Simulation summary

compound, symmetry, case, functional, remark, result
wurtzite GaN, P63mc, "In on Ga's site next to interstitial H, charge +1, atom: N with 1 H at 1.03 Å, 3 Ga at 2.04 to 2.05 Å and 1 In at 2.23 Å, 1.0 Å from the defect", r2SCAN meta-GGA, -, Bader charge of N (ground state) -1.60 e; change in the Bader charge of N (from the perfect crystal) 0.01 e
bare (10-10) face of AlN, -, "N atom (in C2H6N; bonded to 2 C, and to Al of the surface) of reacted HfCp(NMe2)3 (split into C9H17HfN2 (on Al and N) and C2H6N (on Al)), adsorbed at an areal density of 0.59/nm²", r²SCAN on r²SCAN+rVV10 geometries, other products may be lower, "Bader charge of N (ground state) -1.44 e; Bader charge of N (with the core hole, counting its charge) -1.29 e; adsorbate's gain of Bader electrons with the core hole (which overstates the charge transfer) 0.18"
h-BN, P63/mmc, "Be on B's site next to N on B's site, at the measured lattice, charge +1", r2SCAN meta-GGA, -, Bader charge of N (one atom 2.7 Å from the defect's centre) -2.25 e; Bader charge of B (mean over 3 atoms 3.3 Å from the defect's centre) 2.22 e; Bader charge of B (one atom 3.4 Å from the defect's centre) 2.23 e; Bader charge of B (mean over 2 atoms 3.8 Å from the defect's centre) 2.22 e; Bader charge of N (one atom 4.0 Å from the defect's centre) -2.21 e
"bare, unpassivated NiSi(010) (space group No. 62, Pnma setting, b shortest)", -, "N atom (bonded to 3 C, and to Si of the surface) of intact adsorbed NMe3, adsorbed at an areal density of 0.89/nm²", r²SCAN on r²SCAN+rVV10 geometries, "the thin slab distorts; the surface is metastable, as it has a lower form", "Bader charge of N (ground state) -1.30 e; Bader charge of N (with the core hole, counting its charge) -1.21 e; adsorbate's gain of Bader electrons with the core hole (which overstates the charge transfer) 0.31"
pristine β-Si3N4(0001), -, "surface N atom (bonded to 2 Si, and to Cl of the adsorbate; 0.3 Å below the adsorbate-free surface's top heavy atom) beside reacted ClF3 (split into Cl (on N) and 3 × F (on Si)), adsorbed at an areal density of 0.67/nm²", r²SCAN on r²SCAN+rVV10 geometries, "the surface is metastable, as it has a lower form; other products may be lower", "Bader charge of N (ground state) -1.53 e; Bader charge of N (with the core hole, counting its charge) -1.25 e"
"ZrO2(-111) (monoclinic, clean surface)", -, "N atom (bonded to 2 C and Ta, and to Zr of the surface; one of 2 alike) of intact adsorbed Ta(NMe2)5, adsorbed at an areal density of 0.75/nm²", r²SCAN on r²SCAN+rVV10 geometries, "partly dissociated, with a bond stretched by over 18%", "Bader charge of N (ground state) -1.26 e; Bader charge of N (with the core hole, counting its charge) -1.19 e; adsorbate's gain of Bader electrons with the core hole (which overstates the charge transfer) 0.20; range of the initial-state N 1s shifts over the like atoms (highest less lowest) 0.17 eV"
non-crystalline HfO2 carrying 6.7 OH per nm² of surface, -, "N atom (bonded to 2 C and Si, and to Hf of the surface) of intact adsorbed SiH3(NEt2), adsorbed at an areal density of 0.84/nm²", r²SCAN on r²SCAN+rVV10 geometries, "one small patch, and a learned potential made the glass", "Bader charge of N (ground state) -1.49 e; Bader charge of N (with the core hole, counting its charge) -1.32 e; adsorbate's gain of Bader electrons with the core hole (which overstates the charge transfer) 0.15"
"θ-TaN(0001), with a full layer of NH in the places of the next N", -, "N atom (in Cl3H2NTa; bonded to 2 H and Ta; accepting an H bond from N) of the adsorbed product of the step N-TaCl4* + NH2 → N-TaCl3(NH2)* + Cl (earlier: TaCl5 binds at N-H and loses Cl as HCl), adsorbed at an areal density of 1.12/nm²", r²SCAN on r²SCAN+rVV10 geometries, an idealized termination; the product may have lower forms, "Bader charge of N (ground state) -1.33 e; Bader charge of N (with the core hole, counting its charge) -1.24 e; adsorbate's gain of Bader electrons with the core hole (which overstates the charge transfer) 0.69"
α-cristobalite SiO2(101) with 4.9 single silanols per nm², -, "N atom (in C4H11GaN2; bonded to 2 C and Ga; accepting an H bond from O; one of 2 alike) of the adsorbed product of the step O-Ga(NMe2)2* + H → O-Ga(NMe2)(NMeCH2)* + H2 (earlier: Ga(NMe2)3 monomer binds at O-H and loses NMe2 as HNMe2), coverage 0.61 per nm²", r²SCAN on r²SCAN+rVV10 geometries, the product may have lower forms, "Bader charge of N (ground state) -1.24 e; Bader charge of N (with the core hole, counting its charge) -1.18 e; adsorbate's gain of Bader electrons with the core hole (which overstates the charge transfer) 0.19; range of the initial-state N 1s shifts over the like atoms (highest less lowest) 0.26 eV"
NbC, Fm-3m, "interstitial N diffusion, at the highest-energy saddle point for 3D diffusion, N coordinated by 4 C and 4 Nb", r2SCAN meta-GGA, -, Bader charge of N -1.24 e; Bader volume of N 7.6 Å³
monoclinic HfO2(010) between TiN(001) electrodes, -, N atom (bonded to 1 N at 1.40 Å and 4 Ti at 1.99 to 2.13 Å; 2.5 Å from the defect's centre; 0.3 Å into the electrode from the electrode's outer plane) at interstitial O (2.3 Å into the electrode from the electrode's outer plane) in a stack, r2SCAN meta-GGA, "one small model of the interface; the stack has a lower, rebuilt form; includes a wider rearrangement of the stack; atoms move off their sites", Bader charge of N (ground state) -1.08 e
bare Cu2O(111), -, "N atom (in C6H16NSi; bonded to 2 C and Si, and to Cu of the surface) of reacted SiH3(NiPr2) (split into C6H16NSi (on Cu and O) and H (on Cu)), coverage 0.81 per nm²", r²SCAN on r²SCAN+rVV10 geometries, "another termination may be more stable; the surface is metastable, as it has a lower form; includes a rearrangement of the slab; other products may be lower", "Bader charge of N (ground state) -1.41 e; Bader charge of N (with the core hole, counting its charge) -1.29 e; adsorbate's gain of Bader electrons with the core hole (which overstates the charge transfer) 0.30"
pristine β-Ga2O3(010), -, "N atom (bonded to O of the surface) of reacted NF3 (split into NO (with O from the slab, with no bond to the surface) and 3 × F (on Ga)), adsorbed at an areal density of 0.73/nm²", r²SCAN on r²SCAN+rVV10 geometries, "the surface is metastable, as it has a lower form; other products may be lower", Bader charge of N (ground state) 0.87 e
Ir(111) with one fcc-bound O atom per four top-layer Ir atoms (2×2 periodicity), -, "N atom (bonded to 2 C and Si) of intact adsorbed SiH3(NEt2), adsorbed at an areal density of 0.98/nm²", r²SCAN on r²SCAN+rVV10 geometries, "at best metastable, as a reacted form is lower", "Bader charge of N (ground state) -1.54 e; Bader charge of N (with the core hole, counting its charge) -1.36 e; adsorbate's gain of Bader electrons with the core hole (which overstates the charge transfer) 0.48"
pristine Al(111), -, "N atom (bonded to 2 C and Si) of intact adsorbed SiMe2(NMe2)2, adsorbed at an areal density of 0.91/nm²", r²SCAN on r²SCAN+rVV10 geometries, -, Bader charge of N (ground state) -1.57 e
bare zinc-blende ZnS(110), -, "N atom (bonded to 2 C, and to Zn of the surface) of intact adsorbed pyridine, adsorbed at an areal density of 0.82/nm²", r²SCAN on r²SCAN+rVV10 geometries, "less sure, as electrons probably drifted into a level that the hole pulls down", "Bader charge of N (with the core hole, counting its charge) -1.22 e; adsorbate's gain of Bader electrons with the core hole (which overstates the charge transfer) 0.29"